First-principles data

Ba$_3$SiS (space group P3m1), external pressure of 2 GPa | PBE | atomic volume 35.9 A^3/atom
ordered In$_{0.5}$Ga$_{0.5}$AlO$_3$ (space group Cm), (010) biaxial strain, ε = -0.75% | PBE+D3(BJ) | calculated bandgap 2.86 eV